DFT results

## intermetallic La$_4$CoAu$_3$ (P4/mmm, no. 123)
r2SCAN meta-GGA results
volume: 25.9 Å³ per atom

## VCrFe6 (Pm-3)
r2SCAN meta-GGA results
volume: 12.2 Å³ per atom

## C14H13CuN5O2 (P-1)
r2SCAN+rVV10 results
volume: 9.3 Å³ per atom

## C$_{14}$H$_{14}$Cl$_4$O (P-1, no. 2)
r2SCAN+rVV10 results
volume: 9.8 Å³ per atom